Simulation summary

reaction CH₂CH* + O* → C₂H₂* + OH* on the Mo(321) surface by RPBE//rev-vdW-DF2 (remark: not checked against measurements) -> energy change of the surface reaction, each species adsorbed on its own -0.46 eV
methylated amorphous SiO₂ with 2.8 × 10¹⁴ Si-CH₃/cm² and 1.4 × 10¹⁴ OH/cm² (SiOCH model), reaction O-H* + PH3 → O-PH2* + H2, cell footprint 1.45 nm² by rev-vdW-DF2//r2SCAN+rVV10 (remark: not checked against measurements; one patch of a glass that a learned potential made; the slab may have a lower form) -> energy of the adsorbed products relative to the separated reactants 0.09 eV, reaction energy from the separated reactants to the separated products 0.14 eV, desorption energy E_des of the gas-phase product 0.05 eV
reaction Si(CH3)2(N(C(CH3)(NCH3))(CH3))* → Si(CH3)(N(C(CH3)(NCH3))(CH3))* + CH3* on Ir(111) by optB88-vdW//rev-vdW-DF2 (remark: not checked against measurements) -> energy change of the surface reaction, each species adsorbed on its own -0.37 eV
Ti(NH)Br₂* → TiBr₂* + NH* on N/Ti-terminated TiN(100) by r2SCAN+rVV10//rev-vdW-DF2 (remark: this method puts whole depositions too far uphill) -> energy change of the surface reaction, each species adsorbed on its own 1.96 eV
reaction Co(EtCp)2* + H* → Co(EtCp)* + EtCpH* on Al/Co-terminated CoAl(110), EtCpH: 1-ethylcyclopentadiene by r2SCAN+rVV10//rev-vdW-DF2 (remark: this method puts whole depositions too far uphill; the energy of spin polarization is rev-vdW-DF2's; the slab's lower magnetic state isn't used) -> energy change of the surface reaction, each species adsorbed on its own -1.17 eV
bare Ru(0001), reaction Ru(EtCp)(dmpd) → C14H19Ru* + H* (by C-H scission; Ru(EtCp)(dmpd) = (2,4-dimethylpentadienyl)(ethylcyclopentadienyl)ruthenium), 1.01 nm² cell by RPBE//r2SCAN+rVV10 (remark: not checked against measurements) -> reaction energy from the separated reactants to the adsorbed products, with the surface annealed 0.53 eV
bare W(110), reaction MoF6 → MoF6* (between the inhibitors) at a full inhibitor layer of pyridine (bound by pyridine → C5H4N* + ½ H2; 4.7 per nm²), less one molecule per cell,, 1.48 nm² cell by rev-vdW-DF2//r2SCAN+rVV10 (remark: not checked against measurements; other bonds change too; the inhibitors move aside, over an unknown barrier) -> energy of the adsorbed products relative to the separated reactants -2.48 eV
surface reaction HCOOH_ads → COOH_ads + H_ads on Rh(111) with 6.0 × 10¹⁴ cm⁻² of preadsorbed Cl, 1.01 nm² of surface per periodic cell by rev-vdW-DF2 (remark: not checked against measurements) -> energy change of the surface reaction, each species adsorbed on its own -0.29 eV
the reaction AlClF2* → AlF2* + Cl* on Al/Ir-terminated IrAl(110) by rev-vdW-DF2 (remark: this method puts whole depositions too far uphill) -> energy change of the surface reaction, each species adsorbed on its own 0.07 eV
NH₂/NH-terminated β-Si₃N₄(0001) (6.0 and 6.0 nm⁻², respectively), etch step (*N)2Si(OH)2 + HCOOH(g) → (*N)Si(OCHO)(OH)2 + *NH (HCOOH breaking the Si-N back bond; once the site has reacted with 1 H2O; the site also has a dative bond to *NH2), simulation cell with a 1.50 nm² cross-section parallel to the surface by rev-vdW-DF2//r2SCAN+rVV10 (remark: not checked against measurements; other bonds change too) -> lowest reaction energy found among the sites, separated reactants to product -1.36 eV
NH₃* + I* -> NH₂* + HI* on Co/Si-terminated CoSi (100) by r2SCAN+rVV10//rev-vdW-DF2 (remark: not checked against measurements; the energy of spin polarization is rev-vdW-DF2's; the slab's lower magnetic state isn't used) -> energy change of the surface reaction, each species adsorbed on its own 1.17 eV
bond scission in adsorbed CH₂OH yielding CHOH* + H* on the Ni/Si termination of NiSi(010) (Miller indices for b < a < c) by optB88-vdW//rev-vdW-DF2 (remark: not checked against measurements) -> energy change of the surface reaction, each species adsorbed on its own 0.23 eV
splitting of surface-bound NH into adsorbed hydrogen and nitrogen atoms on Si-terminated TaSi₂(101̄2) by rev-vdW-DF2 (remark: not checked against measurements; the surface itself rearranges) -> energy change of the surface reaction, each species adsorbed on its own 0.22 eV
amorphous HfO2 with 6.7 OH per nm², reaction [C4H4N]* + Hf(NMe2)4 → NMe2* + [C4H4N]Hf(NMe2)3 (Hf(NMe2)4 = tetrakis(dimethylamido)hafnium) at a full inhibitor layer of pyrrole (bound by pyrrole + OH* → C4H4N* + H2O; 3.3 per nm²), 1.19 nm² cell by rev-vdW-DF2//r2SCAN+rVV10 (remark: not checked against measurements; in the adsorbed product the ligand only bridges to the surface; one patch of a glass that a learned potential made; other bonds change too) -> energy of the adsorbed products relative to the separated reactants -0.28 eV
organosilicate glass (SiCOH) with one methyl group to three Si (modelled as Si30C10O55H30), reaction Si-CH3 + HF → Si-F + CH4 of one molecule with one Si-CH3 bond, at one 1.83 Å bond picked for a low product, with the attacked Si bonded to 3 O and 1 C, and the leaving C to 3 H and 1 Si at angles of 110°, 111° and 112° to the bond by rev-vdW-DF2 on r2SCAN+rVV10 geometries (remark: the same calculation in r2SCAN+rVV10 missed its lab check on reaction energies; the glass is a bond-switching model) -> overall reaction energy from the separated molecule and glass to the reacted glass and gaseous by-product (negative if exothermic) -1.50 eV
elementary step CHC* → C2* + H* at the Al/Sc-terminated (111) surface of Al₃Sc by r2SCAN+rVV10//rev-vdW-DF2 (remark: not checked against measurements; the surface itself rearranges) -> energy change of the surface reaction, each species adsorbed on its own -0.19 eV
elementary step AlF₃* → AlF₂* + F* at the Al/Rh-terminated (110) surface of RhAl by rev-vdW-DF2 (remark: this method puts whole depositions too far uphill) -> energy change of the surface reaction, each species adsorbed on its own 0.57 eV
surface reaction CH₃CH₂CH₂* → CH₃CH₂CH* + H* on the Al-terminated γ-TiAl(110) surface by RPBE//rev-vdW-DF2 (remark: not checked against measurements) -> energy change of the surface reaction, each species adsorbed on its own 0.02 eV
bare Pt(111) slab, reaction Si(nPr)(OMe)3 → C6H15O3Si* + H* (by C-H scission; Si(nPr)(OMe)3 = trimethoxy(propyl)silane), cell footprint 1.07 nm² by rev-vdW-DF2//r2SCAN+rVV10 (remark: not checked against measurements; its electronic state is in doubt) -> reaction energy from the separated reactants to the adsorbed products, with the surface annealed -1.10 eV
the reaction TiCpCl3* + AlI2* → TiCpCl2* + AlClI2* on Al-terminated Al3Ti(110) by RPBE//rev-vdW-DF2 (remark: this method puts whole depositions too far uphill) -> energy change of the surface reaction, each species adsorbed on its own -0.45 eV
bare C54-TiSi2(001), reaction HfCl4 → HfCl3* + Cl* at a full inhibitor layer of acetylacetone (enol) (bound by Hacac → C5H7O2* + H*; 2.6 per nm²), 1.57 nm² cell by optB88-vdW//r2SCAN+rVV10 (remark: not checked against measurements; other bonds change too; the inhibitors move aside, over an unknown barrier; the slab has a lower form) -> energy of the adsorbed products relative to the separated reactants 0.22 eV
reaction Co(C₂H₅)Cl* + H* → CoCl* + C₂H₆* on the Co(0001) surface by optB88-vdW//rev-vdW-DF2 (remark: this method puts whole depositions too far uphill) -> energy change of the surface reaction, each species adsorbed on its own 0.07 eV
amorphous Ta₂O₅ with 4.7 OH per 100 Å² of surface, reaction [C4H9O3P]H* + MoCl5 → [C4H9O3P]MoCl4* + HCl at a full inhibitor layer of butylphosphonic acid (bound by BuPO3H2 + OH* → PC4H10O3* + H2O; 4.7 per nm²), less one molecule per cell,, cell footprint 1.27 nm² by optB88-vdW//r2SCAN+rVV10 (remark: not checked against measurements; a chelated product may be lower; one patch of a glass that a learned potential made; the reference layer relaxed to a lower form; the separated products may be too high; the slab has a lower form) -> reaction energy from the separated reactants to the separated products -0.39 eV
O atom transfer from adsorbed CH₃CO to the Al-terminated RuAl(100) surface, leaving CH₃C* by optB88-vdW//rev-vdW-DF2 (remark: not checked against measurements) -> energy change of the surface reaction, each species adsorbed on its own 0.09 eV
reaction SiClOH* → OH* + SiCl* on Mo/Si-terminated tetragonal MoSi2(110) by RPBE//rev-vdW-DF2 (remark: not checked against measurements) -> energy change of the surface reaction, each species adsorbed on its own 0.28 eV
splitting of surface-bound CH₃C(CH₂)NH₂ into surface-bound CH₂C(CH₂)NH₂ and one hydrogen adatom on the (001) face of beta-Mo₂N terminated by molybdenum and nitrogen by r2SCAN+rVV10//rev-vdW-DF2 (remark: not checked against measurements; the program warned about an electronic state) -> energy change of the surface reaction, each species adsorbed on its own -0.39 eV
WBr₅* + SiCl₃* -> WBr₄* + SiBrCl₃* on Si-terminated tetragonal WSi₂ (112) by RPBE//rev-vdW-DF2 (remark: this method puts whole depositions too far uphill; the surface itself rearranges) -> energy change of the surface reaction, each species adsorbed on its own 0.89 eV
4H-SiC(0001̄) with single-bilayer steps and hydrogen passivation everywhere but the reaction site, reaction SiH3Cl(g) → SiH3* + Cl* (dissociative adsorption) at two neighbouring atoms of a step's edge (bare Si and bare Si), cell cross-section 2.62 nm² parallel to the surface by rev-vdW-DF2//r2SCAN+rVV10 (remark: not checked against measurements; a structure isn't fully relaxed; its electronic state is in doubt) -> reaction energy ΔE, separated reactants → product -3.10 eV
amorphous Al2O3 with 7.2 OH per nm², reaction C6H6O3P* + H* → PhPO3H2 at a full inhibitor layer of phenylphosphonic acid (bound by PhPO3H2 + OH* → PC6H6O3* + H2O; 3.6 per nm²), 1.11 nm² cell by ωB97M-V//r2SCAN+rVV10 (remark: r2SCAN+rVV10 missed its lab check on layers' densities and losses; one patch of a glass that a learned potential made; other bonds change too; the slab has a lower form) -> reaction energy to the adsorbed products 1.56 eV, energy of reaction to the separated products 4.36 eV, desorption energy E_des of the gas-phase product 2.79 eV
bare Cu(111), reaction [C2HN3]H* + RuO4 → [C2HN3]ORuO2(OH)* at a full inhibitor layer of 1,2,4-triazole (bound by triazole → C2H2N3* + ½ H2; 5.4 per nm²), 1.48 nm² cell by r2SCAN+rVV10 (remark: not checked against measurements) -> energy of the adsorbed products relative to the separated reactants -2.05 eV
otherwise H-passivated Ge(001)-2×1 surface, reaction SiH2(g) → SiH2* (addition to dangling bonds; the Si atom bridges the two sites) at the two atoms of one dimer (bare Ge and bare Ge), cell cross-section 2.56 nm² parallel to the surface by HSE06-D3(BJ)//r2SCAN+rVV10 (remark: not checked against measurements; a structure isn't fully relaxed) -> reaction energy ΔE, separated reactants → product -3.28 eV